Calculated properties

SOGGA11 gives a neutral Y-on-Ir antisite in Y4RuIr2 (R-3m) (28-atom cell) a D(E) averaged from about 0.4 eV below to about 0.4 eV above EF of 0.583 states/eV per atom.